Calculated properties

## P-3m1 PdTe<sub>2</sub>(0001)/Fm-3m Cs<sub>2</sub>TeCl<sub>6</sub>(111)
r2SCAN+rVV10 results
minimum atom–atom distance between film and substrate: 3.66 Å
interface dipole: 0.256 eV

## Fm-3m PbTe(100)/P4/nmm BaHBr(001)
r2SCAN+rVV10 results
work of interfacial separation: 0.479 J/m²
minimum atom–atom distance between film and substrate: 3.13 Å
interface dipole: 0.0813 eV

## I4/mmm In(101) on Ccce AuSn4(001), fit 3
r2SCAN+rVV10 results
work of interfacial separation: 0.999 J/m²
minimum atom–atom distance between film and substrate: 2.92 Å
V<sub>CPD</sub>: -0.307 eV

## GaTi on amorphous ZrO2
r²SCAN results
remark: a learned potential made the glass; this method failed a lab check: effective work function on HfO₂
effective workfunction Φ<sub>eff</sub>: 3.96 eV

## P-3m1 Ag<sub>2</sub>F(10-10)/P-4m2 InGaP<sub>2</sub>(100) [zincblende (110)]
r2SCAN+rVV10 results
remark: this method failed a lab check: work of separation
work of interfacial separation: 1.59 J/m²

## Cmcm ScSi(111) on R-3m CdCN2(01-12)
r2SCAN+rVV10 with HSE06 band edges results
remark: this method failed a lab check: a barrier's change between two metals on one substrate
Schottky barrier to the conduction band: 1.73 eV
Schottky barrier to the valence band: 1.87 eV

## La<sub>2</sub>ZnNiO<sub>6</sub> (lanthanum zinc nickel oxide) [R-3, #148], (10-14)-oriented surface, treated as non-magnetic
r2SCAN+U results
surface energy σ: 1.3 J/m²

## P2<sub>1</sub>/m TaSe<sub>3</sub>(001)/Pca2<sub>1</sub> ZrO<sub>2</sub>(110)
r2SCAN+rVV10 results
minimum atom–atom distance between film and substrate: 1.89 Å
interface dipole: 1.87 eV

## I4/mmm Sr2ZnN2(001) on F-43m GaAs(110)
r2SCAN+rVV10 with HSE06 band edges results
ΔE<sub>v</sub> (Sr<sub>2</sub>ZnN<sub>2</sub> relative to GaAs): 0.669 eV
ΔE<sub>c</sub> (Sr<sub>2</sub>ZnN<sub>2</sub> relative to GaAs): 0.984 eV

## Fm-3m NiSi<sub>2</sub>(111)/C2/m Ni<sub>3</sub>Sn<sub>4</sub>(100)
r2SCAN+rVV10 results
work of interfacial separation: 2.48 J/m²
minimum atom–atom distance between film and substrate: 2.24 Å
V<sub>CPD</sub>: 0.145 eV

## C2/m In<sub>2</sub>Si<sub>2</sub>O<sub>7</sub>(010) on an I-42d CuAlS<sub>2</sub>(101) substrate
r2SCAN+rVV10 with HSE06 band edges results
ΔE<sub>v</sub> (In<sub>2</sub>Si<sub>2</sub>O<sub>7</sub> relative to CuAlS<sub>2</sub>): -2.87 eV
ΔE<sub>c</sub> (In<sub>2</sub>Si<sub>2</sub>O<sub>7</sub> relative to CuAlS<sub>2</sub>): -1.23 eV

## Pm-3m TmTl(111) on P-3m1 ThCu2P2(0001)
r2SCAN+rVV10 with HSE06 band edges results
remark: this method failed a lab check: a barrier's change between two metals on one substrate; 4f levels left out
Schottky barrier to the conduction band: -0.199 eV
Schottky barrier to the valence band: 0.548 eV